Simulation summary

## K3In2GaO6 [#12]
DFT-LDA results
remark: doubtful: it includes the strain energy of another functional's geometry
ΔEf: -1.97 eV/atom

## Nb2TaMo3 [P4mm]
TM results
near-Fermi-level density of states (DOS, window half-width ≈ 0.2 eV): 0.646 states/eV per atom